Compound	Symmetry	Method	Remark	Result
MoGeSi	Pnma	MACE-MPA-0 (machine-learned potential)	-	VRH shear modulus G 120.1 GPa; Young's modulus (Voigt–Reuss–Hill average) 297.8 GPa
GeSSe	P3m1	PET-OMat-S+D3(BJ) (machine-learned potential)	-	VRH shear modulus G 16.97 GPa; Young's modulus (Voigt–Reuss–Hill average) 44.08 GPa; stiffness matrix element C11 113.0 GPa; stiffness matrix element C12 44.49 GPa; stiffness matrix element C13 17.61 GPa; stiffness matrix element C33 28.90 GPa
K8TiPbO8	P1	MACE-MPA-0 (machine-learned potential)	-	VRH shear modulus G 14.13 GPa; Young's modulus (Voigt–Reuss–Hill average) 37.23 GPa; maximum zone-centre phonon frequency ω_max of the modelled cell 665.3 cm^-1; enthalpy of mixing ΔH_mix from the P-1 end members K4PbO4 and K4TiO4 3.065 meV per atom; Poisson's ratio (Hill) 0.317; longitudinal sound speed in the polycrystalline material 4.130 km s⁻¹
Pb5S4Se	R-3m	PET-OMat-S (machine-learned potential)	-	VRH shear modulus G 25.63 GPa; Young's modulus (Voigt–Reuss–Hill average) 65.27 GPa; stiffness matrix element C11 80.02 GPa; stiffness matrix element C12 25.47 GPa; stiffness matrix element C13 37.98 GPa; stiffness matrix element C33 68.87 GPa
InGaSc4N6	Cm	PET-OMat-S (machine-learned potential)	-	VRH shear modulus G 61.34 GPa; Young's modulus (Voigt–Reuss–Hill average) 160.8 GPa; maximum zone-centre phonon frequency ω_max of the modelled cell 645.0 cm^-1; Poisson's ratio (Hill) 0.311; longitudinal sound speed in the polycrystalline material 6.981 km s⁻¹; isotropic aggregate VS 3.659 km s⁻¹
NaLiTaNbO6	R3	MACE-MPA-0 (machine-learned potential)	-	VRH shear modulus G 34.23 GPa; Young's modulus (Voigt–Reuss–Hill average) 87.48 GPa; stiffness matrix element C11 188.6 GPa; stiffness matrix element C12 81.40 GPa; stiffness matrix element C13 17.35 GPa; stiffness matrix element C33 73.35 GPa
lithium indate (LiInO2)	R-3m	DFT (PBEsol)	-	VRH shear modulus G 47.00 GPa; Young's modulus (Voigt–Reuss–Hill average) 122.2 GPa; stiffness matrix element C11 239.5 GPa; stiffness matrix element C12 83.94 GPa; stiffness matrix element C13 42.48 GPa
Cd2SeS	P4/mmm	MACE-MPA-0 (machine-learned potential)	-	VRH shear modulus G 29.12 GPa; Young's modulus (Voigt–Reuss–Hill average) 75.93 GPa; enthalpy of mixing ΔH_mix from the Fm-3m end members CdS and CdSe 9.201 meV per atom; Poisson's ratio (Hill) 0.304; longitudinal sound speed in the polycrystalline material 4.064 km s⁻¹; isotropic aggregate VS 2.158 km s⁻¹
Ta2W2C3N	Fmm2	PET-MAD-S 1.6 (machine-learned potential)	-	VRH shear modulus G 182.1 GPa; Young's modulus (Voigt–Reuss–Hill average) 449.1 GPa; maximum zone-centre phonon frequency ω_max of the modelled cell 613.5 cm^-1; enthalpy of mixing ΔH_mix from the Pmm2 end members TaWN2 and TaWC2 -116.1 meV per atom; Poisson's ratio (Hill) 0.233; longitudinal sound speed in the polycrystalline material 5.923 km s⁻¹
Hg4ZnTe5	I-4m2	DFT (PBE)	doubtful	VRH shear modulus G 13.69 GPa; Young's modulus (Voigt–Reuss–Hill average) 36.42 GPa; stiffness matrix element C11 57.33 GPa; stiffness matrix element C12 19.82 GPa; stiffness matrix element C13 29.93 GPa; stiffness matrix element C33 46.98 GPa
In4AlP5	R3m	GFN1-xTB (tight binding)	-	VRH shear modulus G 26.77 GPa; Young's modulus (Voigt–Reuss–Hill average) 70.94 GPa; stiffness matrix element C11 106.7 GPa; stiffness matrix element C12 49.95 GPa; stiffness matrix element C13 44.46 GPa; stiffness matrix element C33 117.1 GPa
Ti2N2O	Cmc21	DFT (PBEsol)	-	VRH shear modulus G 28.04 GPa; Young's modulus (Voigt–Reuss–Hill average) 77.05 GPa; Poisson's ratio (Hill) 0.374; longitudinal sound speed in the polycrystalline material 6.977 km s⁻¹; isotropic aggregate VS 3.132 km s⁻¹